Calculated properties

HISS run on near-interface oxygen vacancy in a-HfO2/a-InGaZn4O7, distance to interface 1 = 0.2 Å, in a-HfO2, nearest neighbors 2 × Hf, 1 × Zn (remark: one site in one model; one charge is only metastable; includes a wider rearrangement of the stack; not converged with the cell's size; the same calculation in HSE06 missed its lab check) finished: +1/0 trap level above the valence band edge of amorphous InGaZn4O7 = 4.39 eV
RPBE run on the Σ67 (337)[1-10] symmetric tilt grain boundary in fluorite CoSi2 (remark: not checked against measurements; may include another fault beside the boundary; a lower structure may exist; may depend on the cell's size) finished: work of separation per unit area = 2.52 J/m2
B2GP-PLYP-D3(BJ)//ωB97X-D3(BJ) run on gaseous Se(OH), name: hydroxoselenium (remark: not checked against measurements) finished: vertical ionization energy = 9.20 eV, IE_ad = 9.08 eV, vertical electron affinity = 1.50 eV, adiabatic electron affinity Eea = 1.70 eV, vertical detachment energy of the anion = 1.81 eV
rev-vdW-DF2 run on outward migration of carbon at Ir(100), carbon at 1.7 atoms per nm², moving from its lowest energy minimum at depths of 2.15 to 4.3 Å to its lowest at depths up to 2.15 Å (remark: the real surface reconstructs, unlike this one) finished: overall activation energy (no ZPE) = 1.85 eV, ZPE correction to the activation energy = -0.01 eV, rate prefactor ν at 300 °C = 7e+12 s⁻¹
r2SCAN run on cubic Al3Sc (space group No. 221), L1_2 structure, uniaxial tension along [111], all other stress components relaxed finished: interatomic distance of the most elongated Al-Sc neighbor pair at 0% strain in tension = 2.887 angstrom, interatomic distance of the most elongated Al-Sc neighbor pair at 1% strain in tension = 2.905 angstrom, interatomic distance of the most elongated Al-Sc neighbor pair at 2.5% strain in tension = 2.932 angstrom, interatomic distance of the most elongated Al-Sc neighbor pair at 5% strain in tension = 2.978 angstrom, interatomic distance of the most elongated Al-Sc neighbor pair at 7.5% strain in tension = 3.025 angstrom, interatomic distance of the most elongated Al-Sc neighbor pair at 10% strain in tension = 3.072 angstrom
PBEsol on r2SCAN geometries run on sodium interstitial in amorphous Al2SiO5, +1 charge state, Fermi level at the middle of the gap, averaged over supercells using the most stable site in each (remark: not checked against measurements; a learned potential made the glass) finished: solution energy with bulk sodium as the reference state = -2.23 eV, solution energy relative to a free Na atom = -3.38 eV
PBEsol run on t-phase ZrO2 (space group P42/nmc) with 3.12 cation% Ge, no applied stress, one SQS realization with cell contents Zr31GeO64 (remark: not checked against measurements) finished: mean electronic dielectric constant = 5.56
r2SCAN run on interstitial Sc in a-SiCN:H with 39 at.% H, for q = 0, averaged over cells with only the lowest-energy site of each counted (remark: this method missed its lab check; the glass is a bond-switching model) finished: nearest-neighbour distance from Sc = 2.01 angstrom
r2SCAN run on hexagonal CSi (space group No. 186), Li interstitial at a 1SSF(4,2) on (0001), 6H, Zhdanov sequence towards the Si face, q = +1 finished: Bader charge of Li at the lowest-energy site in or adjacent to the fault = 0.81 e, NN distance dNN of Li (minimum-energy site at or next to the fault) = 1.888 angstrom, QTAIM charge of Li at a site remote from the fault = 0.81 e, distance between Li and its closest neighboring atom, far from the fault = 1.889 angstrom
TASK on r2SCAN+rVV10 geometries run on Ag(111)/w-AlN(0001)/Ag(111) capacitor in short circuit, 8-cation-layer film, fcc Ag electrodes strained to the film's lattice, monodomain, sharp interfaces (remark: the same calculation in HSE06 missed its lab check; the electrode is strained by up to 5.3%; an electrode reconstructed) finished: electron barrier Φe at the interface with negative bound polarization charge = 4.77 eV, n-type Schottky barrier with polarisation pointing towards the interface = 3.29 eV, hole injection barrier at the electrode from which the polarization points away = 1.21 eV, hole SBH at the interface on the head side of the polarization vector = 2.69 eV
r2SCAN+rVV10 run on amorphous MoO3 with 4.1 OH per nm² (a model of molybdenum's native oxide), tricarbonyl(cycloheptatriene)molybdenum adsorbed, 1.46 nm² cell (remark: an electron probably moves on adsorption; one patch of a glass that a learned potential made) finished: shift in the slab cell's dipole moment caused by adsorption (positive end towards vacuum counted as positive) = 0.36 e Å, ΔZPE for adsorption = 0.03 eV, harmonic adsorption entropy at 250 °C and 1 bar = -197 J/(mol K)
DD-r2SCAN run on hexagonal La2O3 (space group No. 164), N_O–V_O pair, at the global minimum of its migration energy profile (remark: a rival form or path lies close; not checked against measurements) finished: lowest principal elastic dipole moment at charge -1 and EF = Ev (positive sign: defect expands the lattice) = 6.1 eV, intermediate principal double-force moment of the defect (elastic dipole, positive = expansive), charge -1, Fermi level at the top of the valence band = 10.1 eV, P_max(q = -1, EF = E_VBM), largest eigenvalue of the elastic dipole tensor (positive = expansion) = 10.6 eV
HSE06 run on w-AlN, O_N–V_N pair, lowest-energy configuration for each charge state (remark: not checked against measurements) finished: change in defect formation energy at -1.5% volumetric strain under hydrostatic deformation, charge state 0 = -9 meV, change in defect formation energy at +1.5% volumetric strain under hydrostatic deformation, charge state 0 = -2 meV, change in defect formation energy at -2% biaxial strain in the (001) plane for charge state 0 = -218 meV, strain-induced shift in formation energy for the lowest-energy defect orientation, uniaxial stress along [100], -1% strain, q = 0 = -85 meV, strain-induced shift in formation energy for the lowest-energy defect orientation, uniaxial stress along [100], +1% strain, q = 0 = -41 meV
r2SCAN-D4//ωB97X-D3(BJ) run on CFI⁻ formation by electron attachment to gas-phase CFClI with loss of a neutral chlorine atom (remark: not checked against measurements) finished: Eth (thermochemical, 0 K) = 1.17 eV
ωB97X-D3(BJ) run on the transition state of the gas-phase oxidative addition Pt(CH3)2(cod) + SiH2Cl2 → PtH(SiHCl2)(CH3)2(cod), singlet path; cod: 1,5-cyclooctadiene finished: imaginary frequency ν‡ (absolute value) = 94 1/cm, net Hirshfeld charge on the first reactant moiety = 0.13 e
r2SCAN-D4//ωB97X-D3(BJ) run on reactant-side complex (gas-phase oxidative addition, IrCl3 + SiH4 → IrH(SiH3)Cl3), spin triplet (remark: not checked against measurements; strong spin-orbit coupling is left out) finished: ΔH(298 K) relative to separated reactants = -4.1 kJ mol⁻¹
r2SCAN+rVV10 run on layered hexagonal (held flat) GaN with Gd on 8.33% of the cation sites, clamped to the wurtzite phase's (0001) plane at +3% biaxial strain, one quasi-random Ga44Gd4N48 cell (remark: not checked against measurements) finished: relative energy with respect to the wurtzite film = 380.5 meV per formula unit
HSE06 run on HfZrO4 (space group Pc), Pt migration by the interstitial mechanism, an ordered alloy, path: the lowest for long-range travel along one line, charge +2 (remark: a rival form or path lies close; not checked against measurements) finished: volume of migration, defined as +∂Em/∂p = 4.6 Å³, strain derivative of the migration barrier for biaxial strain in the (001) plane (tensile positive) = 3 meV/%, slope of the hopping barrier versus tensile strain for uniaxial loading along [100] = 35 meV/%
rev-vdW-DF2 run on NH2 on an otherwise clean Ru(0001) surface, 0.99 intact molecules per nm² (remark: the same calculation in r2SCAN+rVV10 missed its lab check) finished: adsorption energy (negative if bound) = -3.34 eV
optB88-vdW//rev-vdW-DF2 run on breakdown of Ti(NH3)I3 already adsorbed on N/Ti-terminated TiN(100) into TiI3* and NH3* (remark: the same calculation in rev-vdW-DF2 missed its lab check; the saddle has no imaginary mode on a rigid slab) finished: forward activation barrier from the adsorbed reactant = 0.41 eV
rev-vdW-DF2 run on elementary step Al(CH3)3Cl* + * → Al(CH3)3* + Cl* on Al3Ta(110) with Al termination (remark: this method missed its lab check; only an estimate, as no saddle converged) finished: forward activation barrier from the adsorbed reactant = 0.35 eV
PBE0-D3(BJ)//ωB97X-D3(BJ) run on gas-phase dissociative ionization e⁻ + Co(NH2)(chd) → Co(chd) + NH2⁺ + 2 e⁻, chd: 1,3-cyclohexadiene (remark: not checked against measurements; a ground state's spin is unsure) finished: Eth (thermochemical, 0 K) = 14.51 eV
r2SCAN run on Sn segregated at the Σ9 (114)[1-10] symmetric tilt grain boundary in bcc Mo, lowest-energy site, one solute atom per 0.84 nm² finished: distance between the tin solute and its closest molybdenum neighbor = 2.80 angstrom, net atomic charge of the Sn solute (Bader) = -0.05 e, Voronoi atomic volume of segregated Sn = 20.3 Å³
DD-PBE0 run on N occupying the oxygen site in amorphous 1:3:2 In-Ga-Zn oxide, O site with Ga–O bonds of 1.84 and 2.01 Å and Zn–O bonds of 1.98 and 2.16 Å before substitution (remark: a learned potential made the glass; not checked against measurements, and a related check on crystals missed; a single hole may be bound too weakly; one site in one model) finished: E_CBM - E(+/0) = 1.15 eV, E_CBM - E(0/−) = 1.87 eV, E(+/0) - E_VBM = 2.83 eV, E(0/−) - E_VBM = 2.11 eV
rev-vdW-DF2 run on Al(acac)(CH3) adspecies on the (110) surface of Al/Ir-terminated IrAl, acac: acetylacetonate finished: d(Al–O) in the adsorbate = 1.88 angstrom, longest C-O bond length in the adsorbate = 1.46 angstrom
HISS run on β-Si3N4 (space group P63/m), As on N's site, on the N site with 3 Si neighbours at a mean 1.74 Å, net spin 1 μB at charge -3 and 0 μB at charge -4 (remark: it has rearranged away from the named sites; one charge is never the lowest (negative U); an unsure charge correction; such values missed their lab check) finished: vertical excitation energy from the defect level to the CBM, initial charge state -4 = 2.12 eV, vertical photoluminescence energy for hole capture at charge -4 = 4.50 eV
harmonic transition-state theory on RPBE//rev-vdW-DF2 run on the reaction Ti(CH3)Cl3* + AlCl2* → Ti(CH3)Cl2* + AlCl3* on Al-terminated γ-TiAl(110) finished: lg(kf/s⁻¹) at 200 °C, site-normalised, unit coverages = 7.4, lg(kf/s⁻¹) at 300 °C, site-normalised, unit coverages = 8.3, lg(kf/s⁻¹) at 400 °C, site-normalised, unit coverages = 8.9
r2SCAN ΔSCF on r2SCAN+rVV10 geometries run on adsorbate-free W (110) facet, O atom (bonded to H and C, and to W of the surface) of intact adsorbed EtCOOH, adsorbed at an areal density of 0.88/nm² (remark: its lab check passed, but had no case like this) finished: BE(O 1s) relative to the Fermi edge with single-line experimental calibration = 533.30 eV
r2SCAN+rVV10 run on acetic acid adsorbed on bare Pt(111), coverage 0.94 per nm², intact finished: E_def(surface) = 0.05 eV, ΔE_def of the adsorbate = 0.14 eV, interaction energy of adsorbate and substrate frozen in their adsorbed geometries = -1.06 eV, non-local dispersion part of the adsorption energy = -0.31 eV
r2SCAN+rVV10 run on vitreous Nb2O5, one Ne atom, TS geometry at one supercell's bottleneck, ringed by 7 Nb and 7 O atoms and centred 1.17 Å from the nearest atom of the empty host, with a closest Ne–O contact of 2.35 Å (remark: a learned potential made the glass; bonds of the glass change; the top is approximate, as no saddle converged) finished: guest harm. vib. freq. (highest, glass fixed) = 290 1/cm, harmonic wavenumber ν̃ of the 2nd highest guest mode in a rigid glass matrix = 120 1/cm
ωB97M-V/SMD//B3LYP-D4 with 12 explicit outer waters plus a DLPNO-CCSD(T) correction found without them run on aqueous ligand substitution [TaO(OH)3(H2O)2] + HF → [TaF(OH)4(H2O)] + H2O (remark: not checked against measurements, and ωB97M-V/SMD's mean absolute error on binding constants is 1.8 log units) finished: base-10 logarithm of the equilibrium constant at 25 °C = 1.6
PBEsol on r2SCAN geometries run on GaSb (space group F-43m), Mn on Ga's site at the coherent twin boundary on (111), a rotation twin, charge -1 (remark: not checked against measurements) finished: dopant segregation energy at the site closest to the fault plane, taken from the side of the polar fault with the lower dopant energy, negative values meaning segregation is favored = -0.007 eV